Simulation summary

r2SCAN meta-GGA run on ZrNb3Fe8 in P-4m2, (211) surface finished: specific surface energy = 2.59 J m⁻²
DFT (PBEsol) run on (10-10) Hf3O surface in R-3c finished: specific surface energy = 2.18 J m⁻²
r2SCAN meta-GGA run on (11-21) AuDyPt surface in P-62m finished: specific surface energy = 1.14 J m⁻²
r2SCAN meta-GGA run on iron palladium (FePd) in P2_1/m, (102) slab finished: specific surface energy = 1.74 J m⁻²
r2SCAN meta-GGA run on (111) GeMn3 surface in Pm-3n finished: specific surface energy = 1.24 J m⁻²
r2SCAN meta-GGA run on MgZn3O4 in Pm-3m, (110) surface finished: specific surface energy = 1.43 J m⁻²
r2SCAN meta-GGA run on (110) H4HgK2Zn surface in I-42m (remark: perhaps lowered by a distortion) finished: specific surface energy = 0.15 J m⁻²
r2SCAN meta-GGA run on (010) BiMo2Nb4W surface in Pmmm finished: specific surface energy = 1.90 J m⁻²
r2SCAN meta-GGA run on (11-20) MnRe3Ti2W10 surface in R-3m finished: specific surface energy = 3.26 J m⁻²
r2SCAN meta-GGA run on MgZn3Se4 in Pmn21, (010) surface finished: specific surface energy = 0.38 J m⁻²
r2SCAN meta-GGA run on NaSmS2 in R-3m, (10-17) surface finished: specific surface energy = 0.54 J m⁻²
r2SCAN meta-GGA run on (01-15) AgCs3I2 surface in P-3m1 finished: specific surface energy = 0.10 J m⁻²
r2SCAN meta-GGA run on HfTi2 in P6/mmm, (10-11) surface finished: specific surface energy = 2.00 J m⁻²
r²SCAN+rVV10 run on (11-23) B9N9Sb2 surface in P321 (remark: may be polar) finished: specific surface energy = 2.03 J m⁻²
r²SCAN+U+rVV10 run on (210) CuMnO4V surface in Pnma (remark: perhaps lowered by a distortion) finished: specific surface energy = 0.72 J m⁻²
r²SCAN+rVV10 run on (001) BrSV surface in Pmmn finished: specific surface energy = 0.14 J m⁻²
r2SCAN meta-GGA run on (111) Ag2F4Ni surface in Pbam finished: specific surface energy = 0.55 J m⁻²
r2SCAN meta-GGA run on (012) FeMoSi surface in Pnma finished: specific surface energy = 2.37 J m⁻²
r2SCAN meta-GGA run on (203) BeCo2 surface in Pnma finished: specific surface energy = 2.34 J m⁻²
r2SCAN meta-GGA run on (010) AsBePSn surface in Cc finished: specific surface energy = 0.89 J m⁻²
r2SCAN meta-GGA run on (10-12) PbTi2 surface in P6_3/mmc finished: specific surface energy = 1.15 J m⁻²
r2SCAN meta-GGA run on Li4Mn3Ga2Te9 in C2, (001) surface finished: specific surface energy = 0.25 J m⁻²
r²SCAN+D4 run on elemental sulfur (S) in I4_1/acd, (210) slab finished: specific surface energy = 0.08 J m⁻²
r²SCAN+rVV10 run on (001) GeHgKNa surface in P2_1/m finished: specific surface energy = 0.40 J m⁻²
r²SCAN+U run on CsFeO2 in Ima2, (110) surface finished: specific surface energy = 0.73 J m⁻²
r2SCAN meta-GGA run on hafnium(IV) oxide (HfO2) in Pca2_1, (210) slab finished: specific surface energy = 1.57 J m⁻²
r²SCAN+rVV10 run on spinel MgSc2Se4 in Fd-3m, (111) surface finished: specific surface energy = 0.83 J m⁻²
r2SCAN meta-GGA run on (010) GdO4Ru surface in Pca2_1 finished: specific surface energy = 1.29 J m⁻²
DFT (PBEsol) run on (20-23) B4C3Ta2TiW2 surface in P-6m2 finished: specific surface energy = 3.74 J m⁻²
r2SCAN meta-GGA run on BaTiS3 in Cmc21, (130) surface finished: specific surface energy = 0.42 J m⁻²
r2SCAN meta-GGA run on (0001) NiPd2 surface in P-3m1 finished: specific surface energy = 1.25 J m⁻²
r2SCAN meta-GGA run on (13-3) LiN3Si2 surface in Cc finished: specific surface energy = 2.28 J m⁻²